Computed values

With DFT (r2SCAN), we obtain for ZrTi₂SSe₅ (space group No. 156) a DOS within ~0.2 eV of EF of 0.135 states/eV per atom.
With DFT-PBEsol, we obtain for CdZn3Ge2O8 (space group R-3m) a formation energy per atom of -1.5 eV per atom.
With hybrid DFT (HSE06), we obtain for Y₆WO₁₂ (space group No. 148) (-1.5% biaxial strain in the (11-20) plane) a theoretical energy band gap of 4.5 eV.
Calculations on BaLaPd2P2 (space group P-3m1) (at 3 GPa) with PET-MAD-S 1.6 (machine-learned potential) (remark: without LO-TO splitting) yield a highest phonon wavenumber at q = 0 (without LO–TO splitting) of 248 cm-1.
Calculations on La₆As₂SbBi₃ (space group No. 12) (at 1.5 GPa) with hybrid DFT (HSE06) yield a theoretical energy band gap of 0.0 eV.
With DFT-PBEsol, we obtain for Cr₃Pd₂ (space group No. 69) an average volume per atom of 13 A^3/atom.
With rVV10, we obtain for ZnSnO₃ (space group No. 12) a CBM effective mass of 0.21 m_0.
With r²SCAN+D3(BJ), we obtain for PtTiNb2S8 (space group P3m1) (+2.4% biaxial strain in the (0001) plane, other dimensions held) an average nearest-neighbour interatomic distance of 2.456 angstrom, a distance from niobium to the closest atom in its first coordination shell of 2.500 angstrom and a maximum first-shell bond length around niobium of 2.502 angstrom.
With DFT (LDA), we obtain for cubic perovskite BaSiO₃ a formation energy per atom of -3.0 eV per atom. Measurements on BaSiO3 (P212121) find a formation enthalpy of -1623.6 kJ/mol (298 K).
With DFT (r2SCAN), we obtain for KLi₂P (space group No. 166) a reciprocal of the direction-averaged inverse hole effective mass of 0.495 m_0.
With PBEsol+D3(BJ), we obtain for AgLiHgSiTe₄ (space group No. 82) a formation energy per atom of -0.1 eV per atom.
With SG4, we obtain for Ag₂InO₄ (space group No. 88) a DOS within ~0.4 eV of EF of 0.467 states/eV per atom.